crystal, system, theory, remark, E_vac − E_CBM [eV]
GaSe, "two-dimensional (2D) nanosheet, biaxial in-plane strain ε = +1.5%", PBEsol, -, 4.02
Zn2NBr, "sheet, on the lattice of Zn2NCl", WC, doubtful, 3.60
Sn3PbS2Se2, "sheet, -1.5% biaxial strain in its plane", PBEsol, doubtful, 3.36
SnSSe, "sheet, -2% biaxial strain in its plane", PBEsol, doubtful, 5.28
As2Se3, "two-dimensional (2D) nanosheet, uniaxial strain of +2.4% in the sheet plane, transverse to the shortest primitive vector, no Poisson relaxation", PBEsol, -, 4.66
BiSbSTe2, "sheet, +0.5% biaxial strain in its plane", TPSS, -, 4.52
LiScCl4, sheet, PBEsol, -, 4.82
AsB, two-dimensional (2D) nanosheet, HSE06, -, 4.02
GaIn3SSe3, "two-dimensional (2D) nanosheet, biaxial in-plane strain ε = -2.4%", PBEsol, doubtful, 4.17
H2O2Zn, two-dimensional (2D) nanosheet, HSE06, -, 1.33
ZrSSe, sheet, HSE06, -, 4.96
STe2Y2, "two-dimensional (2D) nanosheet, using the Bi2Te2S cell parameters", PBE, -, 4.90
S2V, "two-dimensional (2D) nanosheet, biaxial in-plane strain ε = +3%", r2SCAN, -, 6.04
MoSeTe, sheet, PBE, doubtful, 3.50
ordered TlCl0.5I0.5, two-dimensional (2D) nanosheet, LDA, doubtful, 2.98
ordered In0.75Ga0.25Te, "two-dimensional (2D) nanosheet, biaxial in-plane strain ε = +1.5%", LDA, -, 4.63
GaInSSe, "two-dimensional (2D) nanosheet, uniaxial strain of +4.8% in the sheet plane, transverse to the shortest primitive vector", PBEsol+D3(BJ), doubtful, 4.92
SSeW, two-dimensional (2D) nanosheet, PBEsol, -, 3.67
Bi2S3Sb2SeTe2, two-dimensional (2D) nanosheet, HSE06@PBE, doubtful, 4.09
GaLiSSe, "two-dimensional (2D) nanosheet, using the InGaSSe cell parameters", PBE+D4, doubtful, 3.15
Ge5Se3SnTe3, two-dimensional (2D) nanosheet, r2SCAN, doubtful, 3.43
RhS4Ta, two-dimensional (2D) nanosheet, HSEsol, -, 5.37
ordered Ga0.5Al0.5Te, two-dimensional (2D) nanosheet, r2SCAN, doubtful, 3.55
IPPbSr, two-dimensional (2D) nanosheet, PBE0@PBE, doubtful, 4.43